Calculated properties

compound & space group & case & theory & total germanium spin population [electrons] & total titanium spin population [electrons] \\
\hline
diamond-cubic germanium & Fd3̄m & Ti interstitial, experimental lattice constant, charge state +1, S = 3/2, approximately Td symmetry & PBEsol on HSE06 geometries & 1.52 & 1.48 \\